{"formula": "Cs3SO4Cl", "sg": "P-43m, #215", "xc": "DFT-PBEsol", "min. optical phonon freq. at Γ (imag. as negative) [cm^-1]": -26.16, "mean clamped-ion dielectric constant": 2.413, "directionally averaged long-wavelength refractive index": 1.553, "Δn (n_e − n_o)": 0.000}
{"formula": "rubidium potassium indium bromide Rb2KInBr4", "sg": "P2/m, #10", "case": "uniaxially strained by +2% along [001]", "xc": "DFT-PBEsol", "static ε_r": 10.2}